DFT results

r2SCAN gives Mg2NiIn8 (P4/mmm) a mass per unit volume of 6.80 g cm⁻³, an E_hull (compound itself excluded from the hull) of 36 meV per atom, a cohesive energy (E_coh) of 2.56 eV atom⁻¹ and a density of states at the Fermi level of 0.41 per eV per atom. HSE06, as a correction to r2SCAN+rVV10 gives the (011) surface plane of LiSbO3 (lithium antimonate) (Pnna, no. 52) (against: InP) (remark: from the mean of two faces 1.9 eV apart; about 0.9 eV more on a face of like energy) a HSE06 depth of the valence band maximum below the vacuum level of 7.92 eV and an electron affinity (EA) from the HSE06 hybrid functional of 3.61 eV. r2SCAN predicts that BaIrZn (P4/nmm, no. 129) has a total magnetic moment per atom of 0.00 Bohr magnetons per atom. r2SCAN+rVV10 predicts that a (001)-oriented SrThSb surface (P4/nmm, no. 129) has a surface energy per unit area of 0.51 J/m2.